DFT results

Formula & Symmetry & Method & m$_{e}$* [m_0] \\
\hline
ordered ZnSn$_{0.5}$Si$_{0.5}$O$_{3}$ & R3, no. 146 & HISS & 0.32 \\